Within TASK on r2SCAN+rVV10 geometries, a shorted metal-ferroelectric-metal structure of Pca2_1 HfO2(001) with Ti-terminated TiN(111) as top and bottom electrodes (8 cation planes thick, rock-salt TiN strained to fit the film, abrupt single-domain model, polarization counted from cubic fluorite, with 1/2 F added for each outermost cation at its top interface, polarized away from the top interface) (remark: not checked against measurements) is found to have a change in the top electron barrier on going from the stoichiometric to the off-stoichiometric interface of 0.18 eV. the aqueous conversion of [RuO3(C2H5NO2)(H2O)] (trigonal bipyramidal, triplet, ligand bound by 1 amine N, protonated at carboxyl O) to [RuO2(C2H4NO2)(OH)(H2O)] (octahedral, singlet, ligand bound by 1 amine N and 1 carboxyl O) (balanced by liquid water; ligand, in any protonation state: glycinate) was studied in LC-ωPBE-D3(BJ)/SMD//B3LYP-D4 with no outer waters (remark: not checked against measurements), where its ΔG⦵ at 25 °C equals 28.0 kJ mol⁻¹. Within DFT-r2SCAN, tetragonal titanium dioxide (space group P42/mnm, No. 136) (rutile type, shear system (110)[001], other stress components held at zero) is found to have a true stress in shear at 1.4% strain of 1.79 GPa. O adatom on the Ni-terminated (100) facet of δ-Ni2Si, with lattice parameters b < a < c and 15.3 Si atoms per nm² preadsorbed (surface cell area 1.05 nm²) was studied in r2SCAN+rVV10//rev-vdW-DF2 (remark: the same calculation in rev-vdW-DF2 missed its lab check on clean surfaces), where its formation energy with H2O(g) and H2(g) as reference states equals -1.49 eV and its adsorption energy penalty vs. the clean surface (positive = weaker binding) equals -1.14 eV. Within DFT-r2SCAN, a Zn atom (bonded to 3 O and 1 H; to 4 O without the defect; 1.71 Å from the defect) at interstitial H (charge -1; as H on metal; nearest metals Zn at 1.6 Å, Zn at 1.7 Å, In at 2.9 Å, In at 2.9 Å and Zn at 3.0 Å) in amorphous mixed oxide of indium, gallium and zinc in the atomic proportions 1:1:4 (remark: such values missed their lab check; a learned potential made the glass; usually not the lowest form at this charge) is found to have a ⁶⁷Zn NMR quadrupolar coupling parameter C_Q of -19.8 MHz and an EFG tensor asymmetry of 0.37. One impact of a neutral 35 eV Ar atom on rearranged form of amorphous Al2O3 with F (incident along the normal, aimed at a point 0.1 Å from the middle of the widest gap between the top atoms, on a line that passes 0.39 Å from Al 1.4 Å below the top and 1.55 Å from O 0.9 Å below the top, slab at 0 K, depths below the host's highest atom, negative above it) was studied in r2SCAN molecular dynamics (remark: one trajectory, not a mean; a learned potential made the glass), where its E_kin of the slab at 64.6 fs equals 13.01 eV, its E_kin of the slab at 107 fs equals 9.44 eV, its E_kin of the slab at 147.3 fs equals 9.21 eV, its E_kin of the slab at 168.3 fs equals 9.31 eV, its E_kin of the slab at 207.4 fs equals 8.51 eV and its E_kin of the slab at 248.7 fs equals 8.18 eV. the ~[0.65 -0.62 0.57] fault (initially a 1/2[1 -1 1](2 3 1) APB) in OsAl (CsCl structure) was studied in r2SCAN + Landauer transport (remark: this method missed its lab check on pure metals' clean boundaries; it slid to another displacement vector as it relaxed), where its AR equals 1.38 fΩ m², its electron reflection coefficient R (mean) equals 65.2 % and its area-normalised Landauer conductance, G/A equals 0.4739 ×10¹⁵ S/m². One CH4 molecule in glassy As2Se3 was studied in PBE0-D3(BJ) on r2SCAN+rVV10 geometries (remark: not checked against measurements; a learned potential made the glass), where its solution energy at the most stable site (relative to the free gas, negative if bound, median of 5 cells) equals -0.23 eV. The etch step (*As)2(*Br)2InBr → the surface without it + InBr3(g) (InBr3 leaving; once the site has reacted with 3 Br2) on (110)-oriented In0.5Ga0.5As with a clean surface (1.46 nm² surface cell) was studied in rev-vdW-DF2//r2SCAN+rVV10 (remark: not checked against measurements; the alloy is an ordered stand-in; the products lie above the transition state; the saddle covers only part of the step), where its activation energy E_a equals 0.63 eV and its overall energy barrier, desorption included (largest energy rise from any state to any later state) equals 1.11 eV. The etch step (*Ge)GeH2F + H2O(g) → *GeH + GeH2F(OH)(g) (H2O breaking the last Ge-Ge back bond) on Ge(111) surface with each topmost Ge atom bonded to one H atom (1.25 nm² surface cell) was studied in HSE06-D3(BJ)//r2SCAN+rVV10 with a CCSD(T) cluster correction (remark: not checked against measurements), where its initial-state adsorption energy E_ad (negative for binding) equals -0.27 eV, its net energy change from isolated reactants to isolated products equals 0.31 eV, its reaction energy from separated reactants to adsorbed products equals 0.08 eV and its desorption energy E_des of the volatile product equals 0.23 eV. SiH3Cl* → SiH3* + Cl* on a CoSi(100) slab (Co/Si-terminated) with a preadsorbed Cl coverage of 8.5 nm⁻² (surface cell area 1.17 nm²) was studied in r2SCAN+rVV10//rev-vdW-DF2 (remark: not checked against measurements; the surface itself rearranges; an adsorbed state may be short-lived; the layer rearranges into a higher form than its reference, and a lower one may exist; the slab's lower magnetic state isn't used), where its reaction energy E_rxn, non-interacting separate adsorbates equals 1.29 eV. cubic BN (F-43m) containing 1.3×10²¹ cm⁻³ substitutional Ge on N sites (1.56% site fraction) (without spin-orbit coupling, r2SCAN cell size and shape kept as before doping, periodically spaced neutral dopants, local point group 3m) was studied in DFT-r2SCAN (remark: not checked against measurements; another form is close in energy, and other methods may prefer it; other states lie between the host-like edges), where its calculated doping-induced change in the separation of the host-like conduction and valence band edges equals 0.185 eV. Within r2SCAN + T-matrix and Boltzmann transport, Ag replacing Zn (Ag_Zn) in zinc oxide (BTE-RTA, T = 300 K, q = -1, n_def = 1e20 cm⁻³, carrier-phonon scattering not included) (remark: this method missed its lab check on dopants that give free carriers; the defect's scattering is probably a little low; rough, as an atom is too loosely held to be harmonic) is found to have a phonon frequency at 50% thermal conductivity accumulation of 2.6 THz and a mean free path below which phonons carry 50% of the heat of 43 nm. α-Ga2O3 (R-3c) with 1.04 at.% of the O sublattice occupied by Cl (6.5×10^20 cm^-3) (neutral dopants on a regular lattice, r2SCAN cell of the dopant-free crystal, SOC off) was studied in DFT-r2SCAN (remark: the same calculation in HSE06 missed its lab check), where its Fermi level position above the VBM equals 4.407 eV, its optical effective mass of the conduction electrons equals 0.375 m0 and its unscreened Drude plasma energy equals 1.54 eV. Within harmonic transition-state theory on r2SCAN+rVV10//rev-vdW-DF2, the reaction MoCp(CO)2(NO)* → MoCp(CO)2* + NO* on Mo(110) precovered with 9.1 NH per nm² (surface cell area 1.75 nm²) (remark: the same calculation in rev-vdW-DF2 missed its lab check on clean surfaces' barriers; the layer has a lower arrangement that the search missed; the layer rearranges into a higher form than its reference, and a lower one may exist; may be too fast, as any rise to the separated fragments isn't counted) is found to have a log10(k_1/s⁻¹), forward step, T = 200 °C of 1.6, a log10(k_1/s⁻¹), forward step, T = 300 °C of 3.6, a log10(k_1/s⁻¹), forward step, T = 400 °C of 5.0 and a common logarithm of the reaction probability per surface collision from the gas phase at 300 °C, layer blocking not included of 0.0. F at the coincidence interface of Ru(0001) with two sheets of graphene (1 solute per 0.82 nm², 13:16 surface-cell coincidence, twist 13.9°, graphene strain -1% and -1%) was studied in rev-vdW-DF2 (remark: not checked against measurements; an idealized interface, with no sites tried inside the graphene), where its E_seg,min (from a bulk Ru substitutional site, negative if bound) equals -3.26 eV. An O atom (bonded to 1 Ga and 3 Zn; 3.96 Å from the defect) at an O vacancy (charge +2; the missing O was bonded to 1 In, 1 Ga and 2 Zn; nearest metals Ga at 2.2 Å, Zn at 2.2 Å, Zn at 2.3 Å, In at 2.5 Å and Zn at 2.9 Å) in amorphous mixed oxide of indium, gallium and zinc in the atomic proportions 1:3:6 was studied in DFT-r2SCAN (remark: such values missed their lab check; a learned potential made the glass), where its electric quadrupole coupling constant C_Q of the O-17 nucleus equals 3.24 MHz and its EFG tensor asymmetry equals 0.39. the reaction cyclo[CH(SiH3)CHCHCHCH]* → (Cp)* + SiH3* on Si-terminated ZrSi2(021) (axes c < a < b) was studied in rev-vdW-DF2, where its transition-state Si–C bond length for the bond being broken equals 2.13 Å, its magnitude of the imaginary frequency at the transition state in the rigid-slab approximation equals 95 1/cm, its net adsorbate charge at the transition state from Bader analysis equals -0.75 e and its ΔZPE‡ (forward) equals -0.07 eV. Within rev-vdW-DF2, CCHCH2CHCCHCO(ads) on Pt(111) (remark: this method missed its lab check) is found to have an E_form (ref. CH4(g), H2O(g), H2(g)) of 6.87 eV. An O atom (neighbours Zn at 1.97 Å (which has 4 O), Zn at 2.01 Å (4 O), Zn at 2.01 Å (4 O), Zn at 2.10 Å (4 O); 2.02 Å from the defect) at an O vacancy (charge +2; the missing O was bonded to 4 Zn; nearest metals Zn at 1.9 Å, Zn at 2.0 Å, Zn at 2.1 Å, Zn at 2.9 Å and Zn at 3.3 Å) in a-In-Zn-O (cation ratio In:Zn = 1:5) was studied in r2SCAN with a full core hole (remark: such values missed their lab check; a learned potential made the glass), where its ΔE_onset (O K-edge XAS, relative to the same atom without the defect) equals 0.48 eV and its O K-edge absorption centroid shift relative to the same atom without the defect equals -0.16 eV. A Hf atom (in C9H17HfN2; bonded to 2 N and 5 C, and to F of the surface) of reacted HfCp(NMe2)3 (split into C9H17FHfN2 (with F from the slab, with no bond to the surface) and C2H6N (on Si)) on silicon (100) surface in the 2×1 reconstruction with one fluorine atom bonded to each dimer atom (adsorbed at a surface density of 0.85 × 10¹⁴ per cm²) was studied in r2SCAN on r2SCAN+rVV10 geometries (remark: other products may be lower), where its ground-state q_Bader(Hf) equals 2.35 e, its Bader charge of Hf with the core hole (hole charge included) equals 2.33 e and its adsorbate's uptake of Bader electrons in response to core ionisation (overstates the charge transfer) equals 0.17. Si–Br bond scission by OH⁻(aq) in the Si(SiH3)3–Br cluster representing a halogen-etched Si surface (explicit solvation by 4 extra waters, 1 molar etchant, direct channel, not via an adduct) was studied in ωB97M-V/C-PCM//B3LYP-D4 (remark: this method missed its lab check; rough, as its top isn't a saddle), where its largest free energy barrier at 25 °C measured from the reactants or any preceding minimum equals 32.7 kJ mol⁻¹ and its log10 of the per-bond transition state theory rate in s⁻¹ at 25 °C in 1 M etchant equals 7.1. a freestanding (111)-oriented HfO2 thin film 6 cation layers thick, cut from the ferroelectric orthorhombic Pca2_1 phase (polar axis along c, 1×2 supercell (90 Å²) with 2 OH⁻ adsorbed on the positive surface and 2 H⁺ on the negative surface, 2 Al substituting for Hf and 1 oxygen vacancy, dopants in the outermost cation layer of the negative polar surface) was studied in r2SCAN+rVV10 (remark: not checked against measurements; includes a lasting rearrangement of the host), where its solution energy E_sol with respect to α-alumina and monoclinic HfO2 equals 0.532 eV per Al. Within DFT-HSE06, N replacing O (N_O) in ordered Hf0.5Zr0.5O2 (space group Pc, No. 7) (at an O site coordinated by 1 Hf and 2 Zr (mean distance 2.11 Å), magnetic moment 0 μB in charge state +3 and 1 μB in charge state +2, metastable configuration in charge state +2) (remark: it has rearranged away from the named sites; a lower electronic state was found; the carrier changes its orbital on the way; one vibration describes it poorly; such barriers missed their lab check, and real ones can be far lower) is found to have a Marcus-theory energy barrier to electron capture, initial charge +3 of 0.07 eV.